DFT results

PET-OMat-S+D3(BJ) (machine-learned potential) gives RbLi5Bi2 (P3m1) an elastic tensor component C44 of 3.07 GPa and a Poisson's ratio from the Hill-averaged bulk and shear moduli of 0.283.
r2SCAN+D3(BJ)-ATM+SOC predicts that Mg3Cu4Al (P4/mmm) has an atomic volume of 14 A^3/atom.
DFT-HSE06 predicts that RbZnBiF6 (P312) has a theoretical minimum vertical band gap of 6.093 eV.
DFT-r2SCAN gives InAsO4 (Cmcm) (remark: doubtful: two programs disagree under PBEsol) an average distance from the As site to its 4 nearest neighbors of 1.691 Å.
PET-OMAD-S (machine-learned potential) gives antiperovskite Sc3TlC a B0 of 99 GPa.
r2SCAN+D4 gives AgZn2AlO4 (I-42m) an atomic volume of 12 A^3/atom.
BLYP+SOC predicts that CuIn2PSe2 (I-4m2) has an atomic volume of 27 A^3/atom.
MEAM (force field) gives L12 TiPt3 (Pm-3m) (12 GPa) (remark: without LO-TO splitting) an ω_max(Γ) of 329 cm^-1.
HSE06+D3(BJ) predicts that AsSbOS2 (P4/nmm) has a formation enthalpy of -0.4 eV per atom.
DFT-PBEsol gives IrPt3 (Pmmm) an atomic volume of 15 A^3/atom.
SevenNet-l3i5 (machine-learned potential) predicts that Rb5AuO2Te (P4/mmm) (in the unit cell of Rb5AgO2Te) (remark: without LO-TO splitting) has an ω_max(Γ) of 534 cm^-1.
DFT-PBEsol gives CaScPt2Ga2 (P-3m1) (in the unit cell of SrScPt2Ga2) an out-of-plane (c-axis) ρλ product of 20.88 10⁻¹⁶ Ω m².